* diamond-cubic Ge [Fd-3m], Bi on Ge's site next to P on Ge's site, at the measured lattice, charge 0, atom: Ge with 1 P at 2.36 Å and 3 Ge at 2.45 to 2.47 Å, 2.4 Å from the defect: PBEsol ΔSCF on r2SCAN geometries (remark: such values missed their lab check; one k-point can split like atoms by about 0.3 eV) Ge 2p BE shift vs. pristine crystal 0.11 eV